Calculated properties

Mg2LaAg (F-43m, no. 216), neutral magnesium-on-lanthanum antisite defect, calculated in a cell of 64 atoms | HSE06 | DOS near EF (about ±0.4 eV): 0.568 states/eV per atom
FeCo4Ga3 (R-3m, no. 166), nickel substitutional on cobalt (8-fold site), substituted fraction x = 1/16 | optPBE-vdW | DOS near EF (about ±0.4 eV): 0.598 states/eV per atom | spin polarisation of the electronic states near the Fermi level: -2.17 % | net spin magnetic moment per cell: 21.5 Bohr magnetons | largest local magnetic moment (spin contribution): 2.729 Bohr magnetons
IrWO5 (Amm2) | v2-sregTM | DOS near EF (about ±0.4 eV): 0.266 states/eV per atom
Au9Ag2Sn (P4/mmm), neutral Ag vacancy, 24-atom cell | HSE06 | DOS near EF (about ±0.4 eV): 0.288 states/eV per atom
YCuAl2 (C2/m), neutral Cu vacancy (site 1 of 2), 36-atom cell | PBEsol | DOS near EF (about ±0.4 eV): 0.554 states/eV per atom
AlB7N4P4 (Cm, no. 8) | r2SCAN+D4 | DOS near EF (about ±0.4 eV): 0.060 states/eV per atom
InBi (P4/nmm, no. 129), yttrium substitutional on indium, substituted fraction x = 1/16 | r²SCAN (remark: doubtful: it relaxed to a cell whose proportions differ from the given one's by over 8%) | DOS near EF (about ±0.4 eV): 0.339 states/eV per atom
PtCuZn3Sn2 (P63/mmc), neutral Zn-on-Sn antisite, 42-atom cell | HSE06 | DOS near EF (about ±0.4 eV): 0.215 states/eV per atom
Zr2W2C3 (R-3m), Hf substituting for W, 1 in 8 | N12 | DOS near EF (about ±0.4 eV): 0.339 states/eV per atom
TaSi4C5 (P3m1, no. 156), antimony substitutional on tantalum, substituted fraction x = 1/4 | HSE06 | DOS near EF (about ±0.4 eV): 0.136 states/eV per atom
Ga4N3As (Pm), P substituting for As, 1 in 4 | PBEsol | DOS near EF (about ±0.4 eV): 0.053 states/eV per atom
CuCr5Se8 (I-4m2, no. 119) | optB88-vdW | DOS near EF (about ±0.4 eV): 0.304 states/eV per atom | spin polarisation of the electronic states near the Fermi level: 95.02 % | largest local magnetic moment (spin contribution): 3.426 Bohr magnetons
TaMoS4 (R3m, no. 160), bismuth substitutional on tantalum, substituted fraction x = 1/4 | rVV10 | DOS near EF (about ±0.4 eV): 0.230 states/eV per atom
TaWV2S8 (P3m1, no. 156), neutral tungsten-on-vanadium antisite defect (site 2 of 2), calculated in a cell of 36 atoms | r2SCAN+D3(BJ) | DOS near EF (about ±0.4 eV): 0.336 states/eV per atom | spin polarisation of the electronic states near the Fermi level: -25.86 % | net spin magnetic moment per cell: 4.475 Bohr magnetons | largest local magnetic moment (spin contribution): 0.980 Bohr magnetons
Mg6Pd2Cu (P-3m1, no. 164) | PBEsol+SOC | DOS near EF (about ±0.4 eV): 0.338 states/eV per atom
Ti3Ir2In3 (P-62m), Mo substituting for Ti, 1 in 9 | r²SCAN | DOS near EF (about ±0.4 eV): 0.460 states/eV per atom
PtTiNb2S8 (P3m1, no. 156), zirconium substitutional on niobium (site 2 of 2), substituted fraction x = 1/8 | HSE06+D3(BJ) | DOS near EF (about ±0.4 eV): 0.246 states/eV per atom
Sn2Si5C4Ge3 (Cm, no. 8), phosphorus substitutional on germanium (next to 4 Si), 11.1% P substitution | HSE06 | DOS near EF (about ±0.4 eV): 0.128 states/eV per atom
SrSc2In3 (P4/mmm, no. 123) | PBEsol | DOS near EF (about ±0.4 eV): 0.716 states/eV per atom
MgPtPdAg (Pmmm, no. 47), neutral palladium-on-magnesium antisite defect, calculated in a cell of 32 atoms | HSE06 | DOS near EF (about ±0.4 eV): 0.312 states/eV per atom
CaRu2Ga3 (Cmcm) | LDA | DOS near EF (about ±0.4 eV): 0.572 states/eV per atom
TiAu4 (C2/m, no. 12), chromium substitutional on titanium, substituted fraction x = 1/6 | PBEsol | DOS near EF (about ±0.4 eV): 0.507 states/eV per atom | spin polarisation of the electronic states near the Fermi level: 19.83 % | net spin magnetic moment per cell: 4.001 Bohr magnetons | largest local magnetic moment (spin contribution): 3.618 Bohr magnetons
Hf6ZrC3N4 (C2/m, no. 12), neutral vacancy on the nitrogen sublattice (next to 3 Hf and 3 Zr), calculated in a cell of 42 atoms | r2SCAN+SOC | DOS near EF (about ±0.4 eV): 0.218 states/eV per atom
Zr2Pt9Sn (P4/mmm, no. 123) | r²SCAN | DOS near EF (about ±0.4 eV): 0.235 states/eV per atom
Hf6CuZn5 (Immm) | r²SCAN | DOS near EF (about ±0.4 eV): 0.623 states/eV per atom
Mg4La5Ag (P4/mmm) | vdW-DF2 | DOS near EF (about ±0.4 eV): 1.091 states/eV per atom
BaAgSi (P213) | r²SCAN | DOS near EF (about ±0.4 eV): 0.499 states/eV per atom
CaPt3Al2 (P6/mmm) | vdW-DF2 (remark: doubtful) | DOS near EF (about ±0.4 eV): 0.303 states/eV per atom
Mn3Co4Al (I4/mmm), Ga substituting for Al, 1 in 4 | PBEsol | DOS near EF (about ±0.4 eV): 0.677 states/eV per atom | spin polarisation of the electronic states near the Fermi level: 77.20 % | net spin magnetic moment per cell: 48.01 Bohr magnetons | largest local magnetic moment (spin contribution): 2.820 Bohr magnetons
CaHfNi2 (P4/mmm, no. 123) | r²SCAN | DOS near EF (about ±0.4 eV): 0.611 states/eV per atom
A15 Nb3Al (Pm-3n, no. 223), gold substitutional on niobium, substituted fraction x = 1/24 | BLYP | DOS near EF (about ±0.4 eV): 1.062 states/eV per atom
Zr5Si2As (Fmmm, no. 69), niobium substitutional on zirconium (4-fold site), substituted fraction x = 1/20 | PBEsol | DOS near EF (about ±0.4 eV): 0.763 states/eV per atom